First-principles data

formula	system	method	remark	result
cubic calcium fluoride	substitutional bismuth impurity at the calcium site, in the growth that favours it most, with chemical potentials relative to the elements of 0 eV for Bi and -5.75 eV for Ca	r²SCAN with HSE06 band edges	not checked against measurements	formation energy at the VBM for charge state +1 -4.80 eV; formation energy at the VBM for charge state 0 2.40 eV; formation energy at the VBM for charge state -1 9.41 eV; formation energy at the VBM for charge state -2 17.04 eV; energy of defect formation with the Fermi level at the gap centre -0.08 eV
hexagonal lanthanum(III) oxide	substitutional platinum impurity at the lanthanum site, in the growth that favours it most, with chemical potentials relative to the elements of -0.49 eV for Pt and -7.53 eV for La	r²SCAN with HSE06 band edges	an unsure finite-size correction; not checked against measurements	formation energy at the VBM for charge state +6 -3.40 eV